{"compound": "6-atom Nb cluster on the bare TiC(100) surface", "system": "lowest-energy geometry found, no chemical reaction with the support", "method": "r2SCAN+rVV10", "remark": "this method missed its lab check; rests on an intact structure that is metastable against reacting with the surface", "reaction energy for dissociation into adsorbed fragments of 3 and 3 atoms [eV]": 2.30}